{"compound": "Si₂Ge≡Ge• centre near the SiO₂/relaxed Si₀.₅Ge₀.₅(001) interface", "system": "0.9 Å into the Si0.5Ge0.5 from interface 1, total charge +1, reaction: Ge-H → bare Ge + H in a nearby bond", "method": "DFT (r2SCAN)", "remark": "one path at one site in one model; the products have a lower arrangement; only H's modes are counted, with one too many at the saddle; the same calculation in HSE06 missed its lab check", "zero-point energy of the transition state minus that of the reactant state, with hydrogen [eV]": -0.037, "change in forward barrier height due to zero-point energy, deuterated [eV]": -0.026, "ZPE(transition state) − ZPE(final state) for hydrogen [eV]": -0.038, "ΔZPE‡_rev (D) [eV]": -0.027, "zero-point vibrational energy (ZPVE) correction to the energy of reaction, with H [eV]": 0.000, "zero-point energy correction to the reaction energy, with deuterium [eV]": 0.000}
{"compound": "aminated monoclinic HfO2(001), with 3.8 bridging NH2 and 3.8 bridging OH per nm²", "system": "B atom (bonded to 3 Cl, and to O of the surface) of intact adsorbed BCl3, coverage 0.95 per nm²", "method": "PBEsol ΔSCF on r2SCAN+rVV10 geometries", "remark": "not checked against measurements; the surface is metastable, as it has a lower form", "B 1s BE shift from B with 3 bonded Cl neighbors in BCl₃ vapor [eV]": -2.68}
{"compound": "amorphous In-Ga-Zn-O (In:Ga:Zn = 4:2:3)", "system": "O atom (bonded to 1 In, 1 Ga and 1 Zn; 2.85 Å from the defect) at an O vacancy (charge 0; the missing O was bonded to 1 In, 1 Ga and 2 Zn; nearest metals Ga at 1.5 Å, Zn at 1.7 Å, Zn at 2.1 Å, In at 2.4 Å and Zn at 3.4 Å)", "method": "DFT (r2SCAN)", "remark": "such values missed their lab check; a learned potential made the glass", "electric quadrupole coupling constant C_Q of the O-17 nucleus [MHz]": 5.80, "EFG tensor asymmetry": 0.54}
{"compound": "monoclinic ZrO₂", "system": "Ta dopant on a Zr site complexed with a Mg dopant on a Zr site (TaZr–MgZr), spin-1/2 center with charge 0 and roughly C1 symmetry", "method": "r2SCAN on HSE06 geometries", "remark": "this charge is never the stable one", "total magnesium spin population [electrons]": 0.00, "total oxygen spin population [electrons]": 1.04, "total tantalum spin population [electrons]": 0.00, "total zirconium spin population [electrons]": -0.03}
{"compound": "Si", "system": "Sn substitutional complexed with a Ga substitutional (SnSi–GaSi), spin-polarized, total moment 1 μB at charge state 0 and 0 μB at charge state -1", "method": "hybrid DFT (HSE06)", "remark": "the pair isn't bound at some charges; such energies were too low in their lab check", "vertical photoluminescence energy for electron capture at charge 0 [eV]": 0.78, "vertical photoionization energy for hole emission from charge state 0 [eV]": 0.36}
{"compound": "Se vacancy with added F near the interface of h-BN on monolayer WSe2", "system": "distance to interface 1 = 1.6 Å, in 1L-WSe₂", "method": "HISS", "remark": "one site in one model; includes a wider rearrangement of the stack; not checked against measurements", "E_bind of F (isolated-atom reference, positive = stable against loss of the atom), same charge 0 with and without the atom [eV]": 4.15, "E_bind of F (isolated-atom reference, positive = stable against loss of the atom), same charge -1 with and without the atom [eV]": 3.58, "E_bind of F (isolated-atom reference, positive = stable against loss of the atom), same charge -2 with and without the atom [eV]": 3.70, "F binding energy vs. the free atom, positive when bound, E_F at the 1L-WSe₂ VBM [eV]": 4.87, "atomic F binding energy (positive if bound), E_F at mid-gap of single-layer WSe₂ [eV]": 4.15, "F binding energy vs. the free atom, positive when bound, E_F at the 1L-WSe₂ CBM [eV]": 3.58}
{"compound": "hydroxylated anatase TiO2(001), with 4.7 terminal OH per nm²", "system": "Zr atom (in C8H26N4Zr; bonded to 4 N, and to 2 O of the surface) of reacted Zr(NMe2)4 (turned into C8H26N4Zr (with H2 from the slab, on O)), coverage 0.78 per nm²", "method": "PBEsol ΔSCF on r2SCAN+rVV10 geometries", "remark": "not checked against measurements; the real surface's full reconstruction is left out; other products may be lower; less sure for a transition metal in a compound", "core-level binding-energy shift of Zr 3d5/2 with respect to Zr bonded to 4 N in Zr(NMe2)4 vapor [eV]": 1.27}
{"compound": "amorphous Ga-Zn oxide (Ga:Zn = 1:5)", "system": "Zn atom (bonded to 4 O; 3.63 Å from the defect) at an O vacancy holding one H (charge +1; as H on metal; the missing O was bonded to 1 Ga and 2 Zn; nearest metals Ga at 1.8 Å, Zn at 1.9 Å, Zn at 2.4 Å, Zn at 3.3 Å and Zn at 3.6 Å)", "method": "DFT (r2SCAN)", "remark": "such values missed their lab check; a learned potential made the glass", "⁶⁷Zn quadrupolar coupling constant C_Q [MHz]": -25.9, "EFG tensor asymmetry": 0.81}
{"compound": "amorphous In-Ga-Zn oxide (In:Ga:Zn = 2:1:3)", "system": "Zn atom (neighbours O at 1.90, 1.93, 1.95 and 1.98 Å; nearest metal Zn at 2.87 Å), defect-free, quenched sample 7", "method": "LAK ΔSCF on r2SCAN geometries", "remark": "not checked against measurements; a learned potential made the glass", "XPS chemical shift ΔE_b of the Zn 2p level relative to its mean in the defect-free film [eV]": -0.04}
{"compound": "α-cristobalite SiO2(101) with 4.9 single silanols per nm²", "system": "Ga atom (bonded to 3 Br, and to O of the surface) of intact adsorbed GaBr3, coverage 0.61 per nm²", "method": "r2SCAN+rVV10", "shortest Ga-Br bond distance [Å]": 2.27, "max. Ga-Br bond distance [Å]": 2.31, "distance from adsorbate Ga to the bonded surface O atom [Å]": 2.01, "vertical distance above the highest heavy atom of the adsorbate-free surface [Å]": 1.9}
{"compound": "Ru(CO)₅* dissociation into Ru(CO)₄* and CO* on Ru(0001) with 7.5 preadsorbed NH per nm²", "system": "1.59 nm² of surface per periodic cell", "method": "r2SCAN+rVV10//rev-vdW-DF2", "remark": "the same calculation in rev-vdW-DF2 missed its lab check on clean surfaces' barriers; the layer has a lower arrangement that the search missed", "ΔE_a,app (covered − clean), with gas-phase reference states [eV]": 0.34}
{"compound": "cubic Ni₃Al", "space_group": "Pm3̄m", "system": "disorder due to antisite defects, S = 0.74 on a scale from 0 (random) to 1 (ordered), ferromagnetic start, no lattice vibrations, directional average", "method": "PBEsol + Kubo-Greenwood", "remark": "not checked against measurements; spin-orbit coupling, which is left out, would probably raise it; functionals differ widely on it; any ferromagnetism of this host is weak, and may not be real", "residual electrical resistivity of the up-spin subband alone (initial moments taken as spin up) [μΩ·cm]": 130, "spin-down residual resistivity (spin antiparallel to the initial moments) [μΩ·cm]": 180}
{"compound": "the fourth transition state in the aqueous cleavage of the Si-O bond of Si-OH at a bridgehead of the cage Si(OSiH2O)3SiH (a cluster model of SiO2) by water", "system": "3 further explicit waters, in pure water, associative path; at this point: Si-O breaks", "method": "B3LYP-D4/C-PCM", "silicon–oxygen separation along the bond to the leaving group [Å]": 2.155, "imaginary-mode frequency ν_i (magnitude) [1/cm]": 76}
{"compound": "amorphous ternary oxide containing indium and gallium in a mole ratio of 1 to 5", "system": "Ga atom (with a share of the trapped electrons; neighbours O at 1.93, 1.97 and 2.00 Å; nearest metal Ga at 3.08 Å; 2.16 Å from the defect) at interstitial H (charge -1; as a hydroxyl; nearest metals Ga at 2.2 Å, Ga at 2.3 Å, In at 2.7 Å, Ga at 3.3 Å and Ga at 3.6 Å)", "method": "DFT (r2SCAN)", "remark": "such values missed their lab check; a learned potential made the glass; the structure isn't a minimum in HSE06; it may ionize in a larger cell; metals trap two of the electrons, and in HSE06 such forms are almost never as stable as charge +1", "gallium-71 quadrupolar coupling C_Q [MHz]": -23.0, "EFG tensor asymmetry": 0.52}
{"compound": "GeO₂(110) (rutile, initially clean) + 0.9 HCl(ads) per nm²", "system": "simulation cell with a 1.07 nm² cross-section parallel to the surface", "method": "r2SCAN+rVV10", "remark": "from a provisional projection; sensitive to the slab's thickness", "average Ge-O back-bond ICOHP before surface modification (bonds that stay intact, surface Ge that receives 1 added Cl) [eV]": -6.25, "bond-averaged ICOHP for intact back bonds from surface Ge with 1 added Cl to neighboring O, after modification [eV]": -5.26}
{"compound": "P at the coincidence-site interface formed by Cu(111) and 3C-SiC(1̄1̄1̄) with C termination", "system": "one impurity atom per 0.72 nm², near-coincidence match of 13:9 surface cells, in-plane rotation 13.9°, misfit accommodated by straining SiC -1.4% and -1.4%", "method": "RPBE", "remark": "not checked against measurements; an idealized interface, with no sites tried inside the SiC", "solute binding energy at the most stable site relative to a substitutional site in bulk Cu, negative if bound [eV]": -0.76}